Simulation summary

Si2GeN4 (Imma) by WC (remark: doubtful: it includes the strain energy of another functional's geometry) → energy of mixing from Ge3N4 and Si3N4 in the Fd-3m structure 62.97 meV/atom